DFT results

[DD-PBE0 on HSE06 geometries] gallium nitride, Ca incorporated on the Ga sublattice next to Si incorporated on the Ga sublattice (Ca_Ga–Si_Ga), charge +1, spin 1/2, about C1 symmetry, nucleus: Ga with 4 N at 1.93 to 1.96 Å, 1.96 Å from the atom with the most spin: ⁶⁹Ga quadrupole coupling constant = 21.0 MHz, spin density integrated over the atom's Voronoi cell = -0.007 electrons
[DD-PBE0 on HSE06 geometries] monoclinic gallium oxide, Be incorporated on the Ga sublattice next to Mg incorporated on the Ga sublattice (Be_Ga–Mg_Ga), charge -1, spin 1/2, on the Ga site with 4 O at a mean 1.84 Å and the Ga site with 6 O at a mean 2.00 Å, about C1 symmetry, nucleus: Ga with 4 O at 1.83 to 1.86 Å, 3.36 Å from the atom with the most spin: ⁶⁹Ga quadrupole coupling constant = -17.3 MHz, spin density integrated over the atom's Voronoi cell = -0.001 electrons